First-principles data

Experiment gives Mg2Ge (cubic, Fm-3m) at ambient pressure a band gap of 0.55 eV.
Q: What does DFT (PBE) give for cubic magnesium germanide (external pressure of 4.5 GPa) (remark: doubtful: so small a gap may close between the k-points)?
A: The calculated bandgap energy is 0.1 eV.

Q: What does MEAM (force field) give for bcc elemental silver?
A: The energy relative to fcc is 82.04 meV per atom.

Task: estimate the DFT (PBEsol) result for TiSiC2 [P3m1, no. 156].
Answer: single-crystal elastic constant C13 136.3 GPa, single-crystal elastic constant C33 189.6 GPa, single-crystal elastic constant C44 71.58 GPa, Poisson's ratio (Hill) 0.310, longitudinal wave velocity of the polycrystalline aggregate 8.864 km s⁻¹ and shear sound speed (polycrystalline) 4.648 km s⁻¹

Q: What does HSE06@PBE give for CsMgF3 [Pm-3m]?
A: The calculated bandgap energy is 9.1 eV.